Simulation summary

Calculations on Br2ICl (No. 12) with HSE06+D3(BJ) (remark: doubtful: it includes the strain energy of another functional's geometry) yield an energy of mixing from BrCl and BrI in the Cmcm structure of -19.07 meV/atom.